DFT results

Compound	Symmetry	Theory	Formation energy [eV/atom]
Fe4Pt2Pd5Ni5	Cm	DFT (PBEsol)	-0.09